{"compound": "m-zirconium oxide", "system": "pair made of zirconium-site niobium and zirconium-site silicon, net charge +1 e", "method": "r²SCAN", "remark": "such values missed their lab check", "O 1s XPS binding energy shift from the pristine host (initial-state approximation, one atom 1.6 Å away from the defect center) [eV]": 0.05, "O 1s XPS binding energy shift from the pristine host (initial-state approximation, one atom 1.7 Å away from the defect center) [eV]": -0.22, "O 1s XPS binding energy shift from the pristine host (initial-state approximation, one atom 2.1 Å away from the defect center) [eV]": 0.58, "initial-state O 1s core-level binding-energy shift relative to the perfect crystal (single atom 2.4 Å from the defect center, lower value of the 2 inequivalent sites at that distance) [eV]": 0.32, "initial-state chemical shift of the oxygen 1s binding energy, referenced to the perfect lattice, for the atom with the higher value of 2 distinct kinds lying 2.4 Å from the centre of the defect [eV]": 0.70, "O 1s XPS binding energy shift from the pristine host (initial-state approximation, one atom 2.7 Å away from the defect center) [eV]": 0.25}